First-principles data

an SnS-type monolayer of SiTe, in a form with the polar displacement turned along the zigzag axis, on the polar form's lattice | LDA (remark: not checked against measurements; the gap closes away from the polar form, so it's sensitive to the k-mesh; the gap closes, so it's sensitive to the k-mesh) | relative energy (polar phase set to zero) 14.50 meV per 4-atom cell